Calculated properties

[r2SCAN] orthorhombic FeGe₃Mn₂(010) slab (No. 65): E_surf = 1.43 J/m^2
[r2SCAN+rVV10] tetragonal Ag₂AlGaTe₄(102) slab (No. 82): E_surf = 0.46 J/m^2